Computed values

| Formula | Space group | Theory | Surface energy [J/m2] |
|---|---|---|---|
| anti-CdI2-type tantalum hemicarbide(01-13) | - | DFT-r2SCAN | 3.27 |
| BaCu$_4$As$_3$(001) | P4/mmm, No. 123 | DFT-r2SCAN | 0.65 |
| silicon oxide phosphate(2-1-16) | R-3, No. 148 | r2SCAN+rVV10 | 1.32 |
| HfTiW$_4$(311) | F-43m, No. 216 | DFT-r2SCAN | 3.16 |